Computed values

Formula & Space group & Method & Calculated E$_{gap}$ [eV] \\
\hline
rubidium lithium niobium oxide (RbLiNb$_{2}$O$_{4}$) & P-3m1 & HSE06 & 1.68 \\
Zr$_{15}$Lu$_{16}$PO$_{55}$N & Pm & HSE06 & 4.93 \\